First-principles data

ordered Mg₀.₇₅Zn₀.₂₅GeO₃ (#5) / SevenNet-l3i5 (machine-learned potential) / compression modulus 110 GPa
Ta4Co8AlAg3 (I4/mmm) / PET-OMat-S (machine-learned potential) / compression modulus 194 GPa
ordered Si₀.₅Ge₀.₅ (#225) / PET-OMAD-S (machine-learned potential) / compression modulus 89 GPa
HfGeSi₄N₈ (#1) / PET-OMat-S (machine-learned potential) / compression modulus 176 GPa
GaAl₂PAs₂ (#1) / GFN1-xTB (tight binding) / compression modulus 66 GPa
ordered In₀.₂Ga₀.₄Al₀.₄As (#160) / PBEsol / compression modulus 68 GPa
ordered LiZn₀.₅Cd₀.₅P (#115) / WC / compression modulus 64 GPa
Ni₃Fe₄ (#12) / MACE-MPA-0 (machine-learned potential) / compression modulus 186 GPa
ordered Si₀.₈₇₅Ge₀.₁₂₅ (#215) / PET-MAD-S 1.6 (machine-learned potential) / compression modulus 85 GPa
ordered SrTe₀.₅Se₀.₅ (#123) / PBEsol / compression modulus 40 GPa
ordered Zn₀.₇₅Cd₀.₂₅Cl₁.₅Br₀.₅ (#156) / PET-MAD-S 1.6+D3(BJ) (machine-learned potential) / compression modulus 26 GPa
ordered NiSi₀.₅Ge₀.₅ (#26) / MACE-MPA-0 (machine-learned potential) / compression modulus 148 GPa
CoFeSc₂O₆ (#146) / PET-OMat-S (machine-learned potential) / compression modulus 176 GPa
BiRb₂K (#216) / LDA / compression modulus 14 GPa
In₆P₃Sb₂As (#157) / PBEsol / compression modulus 54 GPa
Bi₂Sb₄Se₂Te₇ (#12) / PET-OMat-S+D3(BJ) (machine-learned potential) / compression modulus 36 GPa